First-principles data

| formula | system | theory | remark | result |
|---|---|---|---|---|
| Si-terminated ZrSi2(021) slab with one S atom substituted for Si in its uppermost atomic plane | unit-cell axes c < a < b | BEEF-vdW on rescaled rev-vdW-DF2 geometries | the same calculation in rev-vdW-DF2 missed its lab check on pure metals | substitution energy of S for Si (S referenced to gas-phase H2S minus H2, Si to solid Si) -1.64 eV; energy of the impurity at this site relative to the same kind of site 5.6 Å deep (negative means more stable here) -1.90 eV |
| Mo-site Zn in amorphous Mo2C | unweighted average over sites | PBEsol on r2SCAN geometries | not checked against measurements; a learned potential made the glass | formation energy of the substitutional atom, bulk Zn and Mo references 0.76 eV |
| Pd-site Bi in amorphous Pd80Si20 | unweighted average over sites | r2SCAN meta-GGA | not checked against measurements; a learned potential made the glass | formation energy of the substitutional atom, bulk Bi and Pd references 1.07 eV |
| Sb in place of one Ni atom in the top plane of the ferromagnetic Ni(111) surface | - | r2SCAN+rVV10 on rescaled rev-vdW-DF2 geometries | the same calculation in rev-vdW-DF2 missed its lab check on pure metals | energy to replace one nickel atom with antimony, referred to gaseous SbH3 less 3/2 H2 and to ferromagnetic solid nickel -3.11 eV; energy of the impurity at this site relative to the same kind of site 4.0 Å deep (negative means more stable here) -1.90 eV |
| one Sb atom filling a monovacancy 1.4 Å beneath the Mo(100) surface | - | r2SCAN+rVV10 on rescaled rev-vdW-DF2 geometries | the same calculation in rev-vdW-DF2 missed its lab check on pure metals | formation energy of substitutional Sb at the Mo site relative to SbH3(g) − 3/2 H2(g) and Mo(s) -0.77 eV; energy of the impurity at this site relative to the same kind of site 4.6 Å deep (negative means more stable here) -0.45 eV |
| Ir in place of one Si atom 1.6 Å below the Ni/Si-terminated NiSi(010) surface | axes b < a < c | r2SCAN+rVV10 on rescaled rev-vdW-DF2 geometries | the same calculation in rev-vdW-DF2 missed its lab check on pure metals; a host atom moved far off its site; metastable, as a structure with a displaced host atom lies lower | substitutional energy of Ir at the Si site (μ_Ir and μ_Si from the pure solids) 0.86 eV; energy of the impurity at this site relative to the same kind of site 5.0 Å deep (negative means more stable here) -1.61 eV |
| Ta-site La in amorphous Ni50Ta50 | unweighted average over sites | RPBE on r2SCAN geometries | not checked against measurements; a learned potential made the glass; only 2 sites gave a value | formation energy of the substitutional atom, bulk La and Ta references 2.44 eV |
| Mo-site Re in amorphous Mo2C | unweighted average over sites | RPBE on r2SCAN geometries | not checked against measurements; a learned potential made the glass | formation energy of the substitutional atom, bulk Re and Mo references 0.23 eV |
| single Ir_Si substitution 0.3 Å below the Si-terminated (021) surface of C49-TiSi2 | a < c < b setting | rev-vdW-DF2 | this method missed its lab check on pure metals; the real surface would probably be partly covered by its own adatoms | substitutional energy of Ir at the Si site (μ_Ir and μ_Si from the pure solids) 0.29 eV; energy of the impurity at this site relative to the same kind of site 5.1 Å deep (negative means more stable here) 0.08 eV |
| Ru-site In in amorphous Ru37Ta37N26 | unweighted average over sites | r2SCAN meta-GGA | not checked against measurements; a learned potential made the glass; only 2 sites gave a value | formation energy of the substitutional atom, bulk In and Ru references 0.81 eV |
| H in place of one Si atom in the top plane of the Si-terminated tetragonal MoSi2(112) surface | H sits at the side of the vacancy, whose formation is included | RPBE on rescaled rev-vdW-DF2 geometries | the same calculation in rev-vdW-DF2 missed its lab check on pure metals | substitution energy of H for Si, H from gaseous ½ H2, Si returned to solid Si 0.56 eV; energy of the impurity at this site relative to the same kind of site 4.4 Å deep (negative means more stable here) -1.88 eV |
| single Sn-for-Si substitution 5.4 Å under the terminating Sc plane of ScSi(010) | unit-cell axes c < a < b | r2SCAN+rVV10 on rescaled rev-vdW-DF2 geometries | the same calculation in rev-vdW-DF2 missed its lab check on pure metals; run without spin, though it may be magnetic | substitution energy E_sub (Sn from solid α-Sn, Si to solid Si) 0.97 eV |
| Ta-site In in amorphous Ta39Al14N47 | unweighted average over sites | r2SCAN meta-GGA | not checked against measurements; a learned potential made the glass | formation energy of the substitutional atom, bulk In and Ta references 2.84 eV |
| one Sc atom filling a monovacancy 3.7 Å beneath the Cu(110) surface | - | r2SCAN+rVV10 on rescaled rev-vdW-DF2 geometries | the same calculation in rev-vdW-DF2 missed its lab check on pure metals | substitutional energy of Sc at the Cu site (μ_Sc and μ_Cu from the pure solids) 0.03 eV |
| hydrogen incorporated at one Si lattice site 1.9 Å beneath the TaSi2(10-12) surface (Si-terminated) | H in a side position in the vacancy, including vacancy formation | r2SCAN+rVV10 on rescaled rev-vdW-DF2 geometries | the same calculation in rev-vdW-DF2 missed its lab check on pure metals; metastable, as a structure with a displaced host atom lies over 1 eV lower | substitution energy of H for Si, H from gaseous ½ H2, Si returned to solid Si 2.56 eV; energy of the impurity at this site relative to the same kind of site 4.2 Å deep (negative means more stable here) 0.10 eV |
| one Sc atom filling a single Al vacancy 2.2 Å beneath the Al/Rh-terminated (110) facet of RhAl | - | rev-vdW-DF2 | this method missed its lab check on pure metals | substitutional energy of Sc at the Al site (μ_Sc and μ_Al from the pure solids) 0.09 eV; energy of the impurity at this site relative to the same kind of site 4.3 Å deep (negative means more stable here) 0.00 eV |
| substitutional Rh at a top-layer Si site of the Si/Ti-terminated Ti5Si3(0001) surface | - | BEEF-vdW on rescaled rev-vdW-DF2 geometries | the same calculation in rev-vdW-DF2 missed its lab check on pure metals | substitutional energy of Rh at the Si site (μ_Rh and μ_Si from the pure solids) 0.57 eV; energy of the impurity at this site relative to the same kind of site 5.1 Å deep (negative means more stable here) -0.62 eV |
| one iridium atom incorporated on the silicon sublattice of CoSi at 4.4 Å below the Co/Si-terminated (100) face | - | r2SCAN+rVV10 on rescaled rev-vdW-DF2 geometries | the same calculation in rev-vdW-DF2 missed its lab check on pure metals; the slab may have a lower magnetic state; the clean slab may be magnetic | substitutional energy of Ir at the Si site (μ_Ir and μ_Si from the pure solids) 2.77 eV |
| Ir in place of one Si atom 0.7 Å below the Si/Ti-terminated TiSi(210) surface | axes b < c < a | rev-vdW-DF2 | this method missed its lab check on pure metals | substitutional energy of Ir at the Si site (μ_Ir and μ_Si from the pure solids) 0.44 eV; energy of the impurity at this site relative to the same kind of site 5.0 Å deep (negative means more stable here) -0.32 eV |
| Zr-site Pd in amorphous Zr41Si11N48 | unweighted average over sites | RPBE on r2SCAN geometries | not checked against measurements; a learned potential made the glass | formation energy of the substitutional atom, bulk Pd and Zr references 2.76 eV |
| single Ir-for-Mo substitution 4.1 Å under the terminating Si plane of Mo3Si(110) | - | BEEF-vdW on rescaled rev-vdW-DF2 geometries | the same calculation in rev-vdW-DF2 missed its lab check on pure metals | substitutional energy of Ir at the Mo site (μ_Ir and μ_Mo from the pure solids) 0.71 eV |
| Ta on Zr's site in amorphous Cu50Zr50 | mean over sites | r2SCAN meta-GGA | not checked against measurements; a learned potential made the glass; only 1 site gave a value | formation energy of the substitutional atom, bulk Ta and Zr references 0.71 eV |
| Si substituted for one Ti atom 0.2 Å below the TiN(100) surface | - | BEEF-vdW on rescaled rev-vdW-DF2 geometries | the same calculation in rev-vdW-DF2 missed its lab check on pure metals | substitutional energy of Si at the Ti site (μ_Si and μ_Ti from the pure solids) 3.54 eV |
| Na on Ti's site in amorphous Ti38B25N37 | mean over sites | PBEsol on r2SCAN geometries | not checked against measurements; a learned potential made the glass | formation energy of the substitutional atom, bulk Na and Ti references 2.92 eV |